{"compound": "tetragonal ordered Mg₀.₅Zn₀.₅Se", "space_group": "P4̄m2", "system": "Li incorporated on the Mg sublattice (Li_Mg), ordered alloy", "method": "r²SCAN+rVV10 with HSE06 band edges + a polaron self-interaction correction", "remark": "a charge may not be stable; the host's gap may be too narrow; this method missed its lab check", "transition level above valence band (0/-1) [eV]": 0.61, "transition level below conduction band (0/-1) [eV]": 2.33}
{"compound": "rhombohedral AlLaO₃", "system": "Al vacancy defect (Vac_Al), overall spin moment 1 μB when the defect charge is -2, 0 μB when it is -3", "method": "DD-r²SCAN", "remark": "one charge is never the lowest (negative U)", "transition level above valence band (-2/-3) [eV]": 1.32, "transition level below conduction band (-2/-3) [eV]": 4.92}
{"compound": "OH on S's site in free-standing monolayer SnS (puckered)", "method": "r²SCAN+rVV10", "remark": "such values missed their lab check", "transition level above valence band (+1/-1) [eV]": 1.19, "transition level below conduction band (+1/-1) [eV]": 0.68, "transition level relative to the vacuum level (+1/-1) [eV]": -3.76}
{"compound": "interstitial O in amorphous In-Zn oxide (In:Zn = 5:1)", "system": "at a site where it rests at charge 0 as a peroxide ion, with O bonded to Zn at 2.02 Å, Zn at 2.04 Å, In at 2.26 Å, and O bonded to In at 2.14 Å, In at 2.15 Å", "method": "hybrid DFT (HSE06)", "remark": "a learned potential made the glass; not checked against measurements, and a related check on crystals missed; one site in one model; includes a lasting rearrangement of the glass", "transition level above valence band (0/-2) [eV]": 1.39}
{"compound": "monoclinic ZrO2", "space_group": "P21/c", "system": "Au on Zr's site, net spin 0 μB at charge +1 and 1 μB at charge 0", "method": "hybrid DFT (HSE06)", "remark": "one charge is never the lowest (negative U)", "transition level above valence band (+1/0) [eV]": 1.71, "transition level below conduction band (+1/0) [eV]": 3.58}
{"compound": "free-standing InSe monolayer with Re at the In site", "method": "rev-vdW-DF2", "remark": "such values missed their lab check", "transition level above valence band (+2/+1) [eV]": -0.37, "transition level below conduction band (+2/+1) [eV]": 1.83, "transition level relative to the vacuum level (+2/+1) [eV]": -6.52, "transition level above valence band (+1/0) [eV]": 0.50, "transition level below conduction band (+1/0) [eV]": 0.96, "transition level relative to the vacuum level (+1/0) [eV]": -5.66}
{"compound": "tetragonal TiPbO₃", "space_group": "P4mm", "system": "Mo incorporated on the Pb sublattice (Mo_Pb)", "method": "hybrid DFT (HSE06)", "remark": "less sure for a partly filled d or f shell; the host's gap is unsure", "transition level above valence band (+2/+1) [eV]": 2.13, "transition level below conduction band (+2/+1) [eV]": 0.99}
{"compound": "Cl on Se's site beside a vacancy of Se across the layer in free-standing monolayer 2H-MoSe2", "method": "r²SCAN+rVV10+SOC", "remark": "such values missed their lab check", "transition level above valence band (+1/0) [eV]": 0.37, "transition level below conduction band (+1/0) [eV]": 1.09, "transition level relative to the vacuum level (+1/0) [eV]": -5.11, "transition level above valence band (0/-1) [eV]": 1.32, "transition level below conduction band (0/-1) [eV]": 0.14, "transition level relative to the vacuum level (0/-1) [eV]": -4.16}